Calculated properties

formula, symmetry, system, method, volume [Å³ per atom]
ZrPt2S2Se4, P3m1, -, r2SCAN+D3(BJ), 21.6
Sn5SSe4, C2/m, at 6 GPa, r2SCAN, 24.4